A C atom (bonded to 3 H and C) of intact adsorbed acetic acid on amorphous InGaZnO4 with 6.9 OH per nm² (coverage 0.86 per nm²) was studied in r²SCAN ΔSCF on r²SCAN+rVV10 geometries (remark: not checked against measurements; one small patch, and a learned potential made the glass; the surface is metastable, as it has a lower form), where its C 1s core-level shift with respect to C bound to 3 H and another C in gaseous AcOH equals -1.02 eV, its ΔBE_initial-state(C 1s) vs. C bonded to 3 H and C in AcOH(g) equals 0.31 eV and its final-state contribution to the C 1s core-level shift relative to C bonded to 3 H and C in gas-phase AcOH equals -1.33 eV. Within harmonic transition-state theory on rev-vdW-DF2, N2H4* + F* → NH2NH* + HF* on Mo(110) predosed to 10.7 F per nm² (in-plane cell area 1.12 nm²) (remark: this method missed its lab check on clean surfaces' barriers; the layer rearranges into a higher form than its reference, and a lower one may exist; the layer has a lower arrangement that the search missed) is found to have a log10 of the forward rate coefficient in s⁻¹ per surface site at 200 °C, for unit coverages of the reactants of 0.3, a log10 of the forward rate coefficient in s⁻¹ per surface site at 300 °C, for unit coverages of the reactants of 2.5 and a log10 of the forward rate coefficient in s⁻¹ per surface site at 400 °C, for unit coverages of the reactants of 4.0.